formula, space group, method, result
MnFe, Pmma, DFT (r2SCAN), net spin moment 0.00 μ_B/atom
ordered Mg0.5Zn0.5O, I41/amd, r²SCAN+rVV10, minimum optical phonon frequency at q = 0 166 cm-1; ω_max(Γ) without LO-TO splitting 516 cm-1